Calculated properties

Formula & System & Theory & Remark & Electrostatic potential jump from the vacuum below to the vacuum above [mV] & Interlayer shear mode of rigid layers [1/cm] & Layer-breathing phonon frequency with the layers treated as rigid [1/cm] \\
\hline
a bilayer of ZrSSe (S-Zr-Se from the bottom) on SnS2 in AbC AcB stacking & sites lettered from the bottom, anions in capitals, strained to a common lattice & optB86b-vdW & not checked against measurements & 33.4 & 14.4 & 33.1 \\